Computed values

An In atom (bonded to 5 O at 2.06 to 2.28 Å) in InGaZnO4 in the amorphous state (non-defective cell, melt-quench realization 1) was studied in r2SCAN with semicore states (remark: such values missed their lab check, which had only other elements; a learned potential made the glass), where its ¹¹⁵In C_Q equals -189 MHz.
Within HSE06 on r2SCAN geometries, substitutional Sb on the Ge site at a perfect screw dislocation in Ge [No. 227] (Burgers vector 1/2⟨110⟩, line along ⟨110⟩, core structure: glide set, reconstructed with a double period, one defect per 16.1 Å of line) (remark: not checked against measurements; an electronic state is unsure) is found to have a most stable charge state at the dislocation core with the Fermi level 48% of the way up the gap of 1 e and a stable q (bulk site, EF 48% of the way from VBM to CBM) of 1 e.
an isolated pair of neutral C and F atoms (lowest electronic state found, relative to the separate atoms) was studied in scalar-relativistic PBE0 (remark: not checked against measurements), where its pair interaction energy at an interatomic distance of 0.25 Å equals 839.7 eV, its pair interaction energy at an interatomic distance of 0.3 Å equals 583.6 eV, its pair interaction energy at an interatomic distance of 0.35 Å equals 420.5 eV, its pair interaction energy at an interatomic distance of 0.4 Å equals 301.0 eV, its pair interaction energy at an interatomic distance of 0.45 Å equals 213.6 eV and its pair interaction energy at an interatomic distance of 0.5 Å equals 150.4 eV.
*CH2C(O)CHC(CH)O + *O → *CH2C(O)CHC(C)O + *OH on Co(0001) was studied in harmonic transition-state theory on optB88-vdW//rev-vdW-DF2 (remark: the same calculation in rev-vdW-DF2 missed its lab check on barriers), where its log₁₀(k1/s⁻¹), forward step, per site with θ = 1 for each adsorbed reactant, T = 200 °C equals -1.9, its log₁₀(k1/s⁻¹), forward step, per site with θ = 1 for each adsorbed reactant, T = 300 °C equals 0.8, its log₁₀(k1/s⁻¹), forward step, per site with θ = 1 for each adsorbed reactant, T = 400 °C equals 2.6 and its lg(k_rev/s⁻¹) at 300 °C, site-normalised, unit coverages equals 4.1.
Within optB88-vdW//rev-vdW-DF2, the reaction (Cp)* → cyclo[CCHCHCHCH]* + H* on Si-terminated CoSi2(111) precovered with 2.0 Co(Cp) per nm² (1.49 nm² surface supercell) (remark: the same calculation in rev-vdW-DF2 missed its lab check on clean surfaces' barriers) is found to have an intrinsic activation energy of the surface step, from the adsorbed reactant of 0.61 eV and an activation barrier for the back reaction starting from separately adsorbed products of 0.71 eV.
the reaction PhEt* → cyclo[C(CHCH3)CHCHCHCHCH]* + H* on Mo(110) (PhEt: ethylbenzene) was studied in harmonic transition-state theory on optB88-vdW//rev-vdW-DF2 (remark: the same calculation in rev-vdW-DF2 missed its lab check on barriers), where its log10 kf(200 °C) in s⁻¹ equals 11.2, its log10 kf(300 °C) in s⁻¹ equals 11.4, its log10 kf(400 °C) in s⁻¹ equals 11.6, its lg(k_rev/s⁻¹) at 300 °C, site-normalised, unit coverages equals 6.0 and its log10 of the fraction of gas-phase collisions with the surface that lead to reaction at 300 °C equals 0.0.
Gd,Nb-codoped polar orthorhombic HfO2 (Pca2₁) with 12.5% Gd and 12.5% Nb on the cation sites (fully relaxed, single Hf24Gd4Nb4O64 SQS) was studied in PBEsol (remark: not checked against measurements), where its unit-cell parameter a equals 5.255 angstrom, its b equals 5.051 angstrom and its c lattice parameter equals 5.076 angstrom.
The etch step (*N)3Si(NH2) + HF(g) → (*N)2SiF(NH2) + *NH (HF breaking the Si-N back bond, with a neighbouring group of the surface as the proton's relay) on amorphous Si3N4 with 4.3 NH2 and 4.3 NH per nm² (at the Si that starts bonded to N at 1.73, N at 1.73, N at 1.79 and N at 1.79 Å, whose 1.79 Å bond breaks, 1.16 nm² cell) was studied in rev-vdW-DF2//r2SCAN+rVV10 (remark: not checked against measurements; its edge-sharing tetrahedra may be unusually reactive; one patch of a glass that a learned potential made; one site of one small amorphous model; the surface is metastable, as it has a lower form), where its product energy relative to the separated reactants equals -1.90 eV.
Within rev-vdW-DF2//r2SCAN+rVV10, the reaction [C4H10O3P]H* + Ru(EtCp)2 → [C4H10O3P]Ru(EtCp)* + EtCpH (Ru(EtCp)2 = bis(ethylcyclopentadienyl)ruthenium) at a full inhibitor layer of butylphosphonic acid (bound by BuPO3H2 + OH* → PC4H10O3* + H2O; 3.3 per nm²) on a-HfO2 slab with 6.7 surface OH per nm² (1.19 nm² surface unit cell) (remark: not checked against measurements; from a constrained structure, not a true saddle; one patch of a glass that a learned potential made) is found to have a transition-state energy relative to the separated reactants of 2.15 eV and an activation barrier from the adsorbed state of 2.86 eV.
Within RPBE//rev-vdW-DF2, SiCl2N(C(CH3)(NCH3))(CH3) on NiSi(111) with mixed Ni–Si termination (remark: the same calculation in rev-vdW-DF2 missed its lab check) is found to have a formation energy, gas references CH4, NH3, SiH4, HCl and H2 of 3.31 eV.
gaseous GeMe3(O2CH) (name: (formato)trimethylgermane) was studied in ωB97M-V//ωB97X-D3(BJ) (remark: the ion is at best metastable), where its Ge 4p contribution to the orbital occupied by the extra electron in the fragmented anion equals 66 %, its C 2p contribution to the orbital occupied by the extra electron in the fragmented anion equals 11 %, its H 1s contribution to the orbital occupied by the extra electron in the fragmented anion equals 9 %, its Ge 4s contribution to the orbital occupied by the extra electron in the fragmented anion equals 9 % and its excess-electron orbital RMS radius, dissociated anion equals 1.9 angstrom.
an individual W ad-atom on W(110) whose topmost layer has one in four atoms replaced by Al was studied in r2SCAN+rVV10 (remark: the added element's arrangement is assumed), where its shortest adatom–W bond length at the saddle point of the hop with the lowest activation energy equals 2.34 angstrom, its elevation above the unadsorbed surface's outermost atom at the activated state of the easiest hop equals 1.62 angstrom, its q_Bader at the saddle point of the easiest hop equals -0.66 e and its adatom local spin magnetic moment, magnitude, by Hirshfeld analysis at the saddle of the minimum-barrier hop equals 0.69 μ_B.